transition-state theory on r²SCAN+rVV10 run on a-Si₃N₄ with 4.3 NH₂/nm² and 4.3 NH/nm², WOCl4 adsorbed, 1.16 nm² cell, gas at 10 Pa (remark: not checked against measurements; includes a surface proton's move; one patch of a glass that a learned potential made; the slab has a lower form) finished: log10 of the equilibrium fractional coverage by the intact molecule at 250 °C, ignoring reactions = 0.0